* Ir Σ11(332) GB with Cl substituted at both its most open and its most compressed site: PET-MAD (a learned potential) grain boundary segregation energy per defect -2.23 eV, excess volume 1.28 Å
* Σ3(112) CSL boundary in Cu hosting oxygen in interstitial void no. 1: r2SCAN grain boundary segregation energy per defect -0.861 eV, grain boundary energy -0.203 J/m^2, excess volume 0.530 Å, specific resistance γ_R 1.153 fΩ m²
* Σ27(115) grain boundary in Cu (structure 2) with S at interstitial site 1: PET-MAD (a learned potential) grain boundary segregation energy per defect 0.132 eV, excess volume 1.04 Å
* C-segregated Σ5(210) boundary in Cu (interstitial position 2): PET-MAD (a learned potential) grain boundary segregation energy per defect -0.586 eV, grain boundary energy 0.314 J/m^2, excess volume 0.659 Å
* a Σ17(530) grain boundary in Mo, second form, with C in hole 1 and C in hole 2: PET-MAD (a learned potential) grain boundary segregation energy per defect -2.15 eV, grain boundary energy -0.422 J/m^2, excess volume 0.387 Å
* Σ27(552) grain boundary in Mo, second form, with its tight atom taken out: PET-MAD (a learned potential) grain boundary segregation energy per defect -2.89 eV, grain boundary energy 1.98 J/m^2, excess volume 0.239 Å
* a Σ3(112) grain boundary in Mo with O for its roomy atom, in a 2-fold cell: r2SCAN (on a learned potential's structure, grain ang: 15, mesh ang: 48, relaxed ang: 10) grain boundary segregation energy per defect -0.145 eV
* (10-15) GB in Ru (configuration 2) with interstitial C at site 2 and the Ru atom at the expanded site removed: PET-MAD (a learned potential) grain boundary segregation energy per defect -0.723 eV, grain boundary energy 2.07 J/m^2, excess volume 0.713 Å
* a Σ7 twist (111) grain boundary in Rh with H in hole 1 and S in hole 3 and H for its roomy atom and P for its tight atom: r2SCAN grain boundary segregation energy per defect -0.821 eV, excess volume 0.781 Å, specific resistance γ_R 0.4082 fΩ m²
* W Σ3(111) grain boundary with S substituted at the loose site: PET-MAD (a learned potential) grain boundary segregation energy per defect -3.10 eV, excess volume 0.922 Å
* second variant of the (21-30) grain boundary in ruthenium with the atom at its most crowded site removed: r2SCAN grain boundary segregation energy per defect -0.933 eV, grain boundary energy 2.91 J/m^2, excess volume 0.587 Å, specific resistance γ_R 1.360 fΩ m²
* Σ3 twist (110) grain boundary in Co, second form, with B in hole 1 and S in hole 2: PET-OMATPES (a learned potential) grain boundary segregation energy per defect -1.52 eV, grain boundary energy -0.683 J/m^2, excess volume 0.802 Å